Simulation summary

We ran PBEsol on B2 cobalt monosilicide and found that its density of electronic states g(E) within roughly 0.4 eV on either side of the Fermi level is 0.703 states/eV per atom, its spin polarization near EF is -35.88 % and its maximum spin magnetic moment on a single atom is 0.485 μ_B. We ran PBEsol on Al₃TiAg₃Co (space group P2) and found that its density of electronic states g(E) within roughly 0.4 eV on either side of the Fermi level is 0.531 states/eV per atom. We ran r2SCAN+SOC on Sc_Ti (site 2 of 2) in SnTi₄C₂P (space group P-6m2) (substitution level 1/16) and found that its density of electronic states g(E) within roughly 0.4 eV on either side of the Fermi level is 0.380 states/eV per atom. When W₄Nb (space group I4/m) is calculated with HISS, the density of electronic states g(E) within roughly 0.4 eV on either side of the Fermi level is 0.289 states/eV per atom. We ran HSE06 on a neutral Ba interstitial in K2BaTa3O9 (space group P-3m1) (30-atom cell) and found that its density of electronic states g(E) within roughly 0.4 eV on either side of the Fermi level is 0.167 states/eV per atom. When Va_Sn× (next to 3 Ge and 1 Si) in Sn₅Ge₆Si₅ (space group P3m1) (supercell size: 64 atoms) is calculated with r²SCAN, the density of electronic states g(E) within roughly 0.4 eV on either side of the Fermi level is 0.135 states/eV per atom. We ran r2SCAN+SOC on Y_Ba in CoBaSi₂ (space group Pmmn) (substitution level 1/8) and found that its density of electronic states g(E) within roughly 0.4 eV on either side of the Fermi level is 0.499 states/eV per atom. When ZnV₂N (space group P6₃/mmc) is calculated with WC, the density of electronic states g(E) within roughly 0.4 eV on either side of the Fermi level is 0.664 states/eV per atom. When Al₅AgNi₄ (space group P4/mmm) is calculated with r2SCAN+rVV10, the density of electronic states g(E) within roughly 0.4 eV on either side of the Fermi level is 0.344 states/eV per atom. We ran MN12-SX on Ge_C in Sc₂C (discandium carbide) (space group P-3m1) (25% Ge doping) and found that its density of electronic states g(E) within roughly 0.4 eV on either side of the Fermi level is 0.635 states/eV per atom. When Va_Ge× (next to 1 Ge and 3 Si) in Ge₄Si₉C (space group Cm) (supercell size: 28 atoms) is calculated with AM05 (remark: doubtful: a label or description may not fit the structure that was computed), the density of electronic states g(E) within roughly 0.4 eV on either side of the Fermi level is 0.206 states/eV per atom. We ran r²SCAN on Al₃Co₄Ti (space group I4/mmm) and found that its density of electronic states g(E) within roughly 0.4 eV on either side of the Fermi level is 0.421 states/eV per atom, its spin polarization near EF is 57.84 % and its maximum spin magnetic moment on a single atom is 0.506 μ_B. When A15 IrMo₃ is calculated with LDA, the density of electronic states g(E) within roughly 0.4 eV on either side of the Fermi level is 1.099 states/eV per atom. When NpTe (neptunium monotelluride) (space group Fm-3m) is calculated with PBEsol, the density of electronic states g(E) within roughly 0.4 eV on either side of the Fermi level is 3.428 states/eV per atom, the spin polarization near EF is 87.01 % and the maximum spin magnetic moment on a single atom is 3.877 μ_B. We ran vdW-DF2 on SnAlGa₅ (space group P4/mmm) and found that its density of electronic states g(E) within roughly 0.4 eV on either side of the Fermi level is 0.413 states/eV per atom. We ran MS0 on Va_Te× (6-fold site) in SnPdTe₄ (space group P2/m) (supercell size: 24 atoms) and found that its density of electronic states g(E) within roughly 0.4 eV on either side of the Fermi level is 0.453 states/eV per atom. We ran PBEsol on NiAs-type aluminium phosphide and found that its density of electronic states g(E) within roughly 0.4 eV on either side of the Fermi level is 0.203 states/eV per atom. When Cd_Cu (site 3 of 3) in Zn₄Cu₃Ag (space group P4/mmm) (substitution level 1/12) is calculated with PBEsol, the density of electronic states g(E) within roughly 0.4 eV on either side of the Fermi level is 0.255 states/eV per atom. We ran HSEsol on Va_Pd× (site 2 of 3) in CuPd₄Sr₂Ge₃ (space group P-4m2) (supercell size: 30 atoms) and found that its density of electronic states g(E) within roughly 0.4 eV on either side of the Fermi level is 0.430 states/eV per atom. When Va_Sr× (5-fold site) in SnAl₅Ca₂Sr₃ (space group P-6m2) (supercell size: 33 atoms) is calculated with v2-sregTM, the density of electronic states g(E) within roughly 0.4 eV on either side of the Fermi level is 0.474 states/eV per atom. We ran r2SCAN+D3(BJ) on Va_N× in Zr₄C₂NO (space group R-3m) (supercell size: 32 atoms) and found that its density of electronic states g(E) within roughly 0.4 eV on either side of the Fermi level is 0.276 states/eV per atom. We ran PBEsol on Ta5MoIr6 (space group Amm2) (far pair) and found that its density of electronic states g(E) within roughly 0.4 eV on either side of the Fermi level is 0.733 states/eV per atom and its pairwise interaction energy ΔE_int (positive = repulsive) is 0.042 eV. We ran mBEEF on IrBa (space group P6₃/mmc) (remark: doubtful) and found that its density of electronic states g(E) within roughly 0.4 eV on either side of the Fermi level is 0.566 states/eV per atom. We ran WC on I_Te (site 3 of 4) in VMo₃S₄Te₄ (space group Pm) (substitution level 1/8) and found that its density of electronic states g(E) within roughly 0.4 eV on either side of the Fermi level is 0.432 states/eV per atom.